Calculated properties

La3AgAu2 [P4/mmm]
functional: r2SCAN
electronic DOS at the Fermi energy: 0.76 per eV per atom

tetragonal MnCsSb [P4/nmm]
functional: r2SCAN + SOC
magneto-crystalline anisotropy energy density K_MCA: 0.67 MJ/m³
magnetic anisotropy energy (MAE): 0.42 meV per magnetic atom

AgAsS2 [C2/c]
functional: r2SCAN
E_hull: 0.0 meV atom⁻¹
cohesive energy per atom: 3.09 eV per atom
density ρ: 4.50 g/cm3
observed: AgAsS2 (smithite, C2/c): density = 4.88 g/cm³

CrRh2Ir [Amm2]
functional: r2SCAN
electronic DOS at the Fermi energy: 0.94 per eV per atom

orthorhombic Ca4N4Se [Pnma]
functional: r2SCAN
2p-projected electron count per N site in the occupied bands: 4.0
occupied N 2p band center relative to the Fermi level: -4.91 eV
4p-projected electron count per Se site in the occupied bands: 5.4
occupied Se 4p band center relative to the Fermi level: -3.36 eV

rhombohedral PuCa2N2 [R-3m]
functional: r2SCAN+rVV10
Fermi-level DOS including spin-orbit effects: 0.39 per eV per atom

monoclinic Rh8Ru2V [C2/m]
functional: r2SCAN
electronic DOS at the Fermi energy: 1.02 per eV per atom

orthorhombic Na3Eu2B3O9 [Amm2]
functional: r2SCAN
E_hull: 15 meV atom⁻¹
cohesive energy per atom: 5.71 eV per atom
density ρ: 4.64 g/cm3

W2CrMn3 [R-3m]
functional: r2SCAN
Fermi-level DOS including spin-orbit effects: 0.89 per eV per atom
atomization energy per atom with SOC: 4.57 eV per atom

HfV4Mo [F-43m]
functional: r2SCAN
bulk modulus K: 187 GPa

triclinic MoSn2RbF8 [P-1]
functional: r2SCAN+U
mean Bader basin volume V_Bader of Rb: 26.7 Å³
mean Bader basin volume V_Bader of Sn: 24.4 Å³
mean Bader basin volume V_Bader of Mo: 13.5 Å³
mean Bader basin volume V_Bader of F: 15.2 Å³

tetragonal MnCr3Ta4 [P4/mmm]
functional: r2SCAN
Fermi-level DOS including spin-orbit effects: 0.65 per eV per atom
atomization energy per atom with SOC: 5.45 eV per atom